DFT results

[r2SCAN meta-GGA] polar orthorhombic Hf0.5Zr0.5O2 with C substituting for 3.12% of the cations, zero pressure, one Zr16Hf15CO64 SQS: average low-frequency dielectric constant at constant strain = 22.9, εaa(0) at fixed strain, a being the long axis = 20.3, constant-strain static dielectric constant, b-axis component = 23.8, static dielectric constant along the polar c axis at fixed strain = 24.5
[DFT-LDA] P42/nmc Hf0.5Zr0.5O2 containing 6.25 cation% La, compensating O vacancies on 1.56% and further uncompensated O vacancies on 3.12% of the O sites, zero pressure, one Hf15Zr15La2O61 SQS (remark: the same calculation in r2SCAN+rVV10 missed its lab check; the tetragonal cell is distorted, and is tetragonal only on average): average low-frequency dielectric constant at constant strain = 34.1, lowest principal static dielectric constant at constant strain = 24.5, intermediate principal low-frequency dielectric constant at constant strain, ionic plus electronic = 34.3, highest principal static relative permittivity at constant strain = 43.6
[DFT-LDA] tetragonal P42/nmc phase of HfO2 in which zirconium replaces 25% of the cations and fills consecutive cation planes normal to the polar phase's a axis one at a time, supercell of Hf24Zr8O64, σij = 0 for all components (remark: the same calculation in r2SCAN+rVV10 missed its lab check; functionals disagree widely): average low-frequency dielectric constant at constant strain = 51.6, lowest principal static dielectric constant at constant strain = 18.6, intermediate principal low-frequency dielectric constant at constant strain, ionic plus electronic = 67.2, highest principal static relative permittivity at constant strain = 69.0
[DFT-LDA] anatase polymorph of TiO2 with 1 Zn and 2 Ta incorporated substitutionally at Ti sites for every 8 formula units, lowest-energy configuration found, relaxed at zero stress, space group Cm, ideal anatase axes a ≤ b, single domain, clamped, 0 K (remark: the same calculation in r2SCAN+rVV10 missed its lab check): orientationally averaged static dielectric constant = 44.0, static k-value in the a direction = 57.7, static dielectric tensor component εbb = 51.9, εc(0) = 22.2
[r2SCAN+rVV10 with PBEsol's Born charges and ε∞] rutile-type TiO2 with 1 substitutional Al on the Ti sublattice and 1 interstitial H per 8-formula-unit cell, lowest in energy of the configurations sampled, zero-stress P1 structure, undistorted rutile axes a ≤ b, monodomain at 0 K with strain held fixed (remark: this method missed its lab check; undoped rutile TiO2 comes out much too soft): orientationally averaged static dielectric constant = 97.0, static k-value in the a direction = 77.0, static dielectric tensor component εbb = 88.8, εc(0) = 125
[DFT (PBEsol)] polar o-ZrO2 with 3.12% of the cations replaced by Sr and 1.56% of the O sites left vacant as compensation, (001) film, 0% biaxial strain, one Zr31SrO63 SQS (remark: not checked against measurements): average low-frequency dielectric constant at constant strain = 26.5, film k value (static, out-of-plane, fixed strain) = 28.4, one third of the trace of the optical dielectric tensor = 5.44, εaa(0) at fixed strain, a being the long axis = 22.8, constant-strain static dielectric constant, b-axis component = 28.2, static dielectric constant along the polar c axis at fixed strain = 28.4
[DFT (PBEsol)] polar o-Hf0.25Zr0.75O2 with 12.5% of the cations replaced by Y and 3.12% of the O sites left vacant as compensation, zero pressure, one Zr21Hf7Y4O62 SQS (remark: a more distorted form of the stress-free polar phase is lower): average low-frequency dielectric constant at constant strain = 26.5, εaa(0) at fixed strain, a being the long axis = 22.8, constant-strain static dielectric constant, b-axis component = 26.0, static dielectric constant along the polar c axis at fixed strain = 30.6
[r2SCAN+rVV10 with PBEsol's Born charges and ε∞] rutile cell of 8 TiO2 formula units with 1 Ti replaced with Zn and 1 O atom removed, lowest-energy configuration found, relaxed at zero stress, space group Cm, ideal rutile axes a ≤ b, single domain, clamped, 0 K (remark: this method missed its lab check; the cell is polar, so this may be a frozen ferroelectric's response; undoped rutile TiO2 comes out much too soft): orientationally averaged static dielectric constant = 73.0, static k-value in the a direction = 64.2, static dielectric tensor component εbb = 64.2, εc(0) = 90.6
[r2SCAN+rVV10] Sc-substituted m-phase HfO2 (P21/c) with a Sc cation fraction of 6.25% and a compensating O-vacancy fraction of 1.56%, lattice-matched to the polar phase's (001) plane under +2% biaxial strain, own minimum-energy orientation, cation disorder from a single Hf30Sc2O63 SQS (remark: not checked against measurements): average low-frequency dielectric constant at constant strain = 17.0, strain-clamped static permittivity along the film normal, with both the long axis and the twofold axis in the plane of the film = 19.1, one third of the trace of the optical dielectric tensor = 4.53, lowest principal static dielectric constant at constant strain = 14.5, intermediate principal low-frequency dielectric constant at constant strain, ionic plus electronic = 17.4, highest principal static relative permittivity at constant strain = 19.2
[DFT (PBEsol)] polar orthorhombic HfO2 with Sn substituting for 3.12% of the cations, zero pressure, one Hf31SnO64 SQS: average low-frequency dielectric constant at constant strain = 22.2, εaa(0) at fixed strain, a being the long axis = 19.8, constant-strain static dielectric constant, b-axis component = 24.5, static dielectric constant along the polar c axis at fixed strain = 22.4
[r2SCAN+rVV10] Mg-substituted m-phase HfO2 (P21/c) with a Mg cation fraction of 3.12% and a compensating O-vacancy fraction of 1.56%, lattice-matched to the polar phase's (111) plane under +3% biaxial strain, own minimum-energy orientation, cation disorder from a single Hf31MgO63 SQS (remark: not checked against measurements): average low-frequency dielectric constant at constant strain = 18.2, clamped static out-of-plane κ for a long axis about 55° and a 2-fold axis about 55° to the film normal, the normal lying in the obtuse angle = 18.8, one third of the trace of the optical dielectric tensor = 4.62, lowest principal static dielectric constant at constant strain = 15.1, intermediate principal low-frequency dielectric constant at constant strain, ionic plus electronic = 19.1, highest principal static relative permittivity at constant strain = 20.5
[r2SCAN+rVV10 with PBEsol's Born charges and ε∞] (Er, F) co-doped anatase TiO2 (1 Er_Ti + 1 F_O in 8 f.u.), lowest arrangement found, stress-free, space group Cmm2, the ideal anatase cell's axes a ≤ b, single domain at 0 K and fixed strain (remark: this method missed its lab check; a very soft mode makes the permittivity uncertain along one axis; functionals disagree over twofold along one direction; functionals disagree on whether it's polar; the cell is polar, so this may be a frozen ferroelectric's response): orientationally averaged static dielectric constant = 85.4, static k-value in the a direction = 43.5, static dielectric tensor component εbb = 190, εc(0) = 22.9
[HSE06 hybrid DFT] HfO2:La,Nb (3.12 and 3.12 cat%, respectively) in the monoclinic P21/c phase, zero pressure, one Hf30LaNbO64 SQS: average low-frequency dielectric constant at constant strain = 17.9, lowest principal static dielectric constant at constant strain = 14.9, intermediate principal low-frequency dielectric constant at constant strain, ionic plus electronic = 18.5, highest principal static relative permittivity at constant strain = 20.5
[r2SCAN+rVV10 with PBEsol's Born charges and ε∞] a (110) superlattice of rutile TiO2 and SnO2, 2 and 2 cation planes in turn, stress-free, space group P-1, the ideal rutile cell's axes a ≤ b, single domain at 0 K and fixed strain (remark: this method missed its lab check; undoped rutile TiO2 comes out much too soft): orientationally averaged static dielectric constant = 49.5, total (electronic + ionic) out-of-plane dielectric constant = 22.6, static k-value in the a direction = 23.6, static dielectric tensor component εbb = 22.5, εc(0) = 102
[r2SCAN+rVV10] polar Pca2₁ phase of ZrO2 with 3.12 cat.% Zn and 3.12 cat.% W, zero pressure, one Zr30ZnWO64 SQS: average low-frequency dielectric constant at constant strain = 26.2, εaa(0) at fixed strain, a being the long axis = 22.1, constant-strain static dielectric constant, b-axis component = 28.0, static dielectric constant along the polar c axis at fixed strain = 28.4
[DFT-LDA] polar o-Hf0.5Zr0.5O2 with 3.12% of the cations replaced by Mg and 1.56% of the O sites left vacant as compensation, zero pressure, one Zr16Hf15MgO63 SQS: average low-frequency dielectric constant at constant strain = 22.8, εaa(0) at fixed strain, a being the long axis = 19.9, constant-strain static dielectric constant, b-axis component = 24.5, static dielectric constant along the polar c axis at fixed strain = 24.0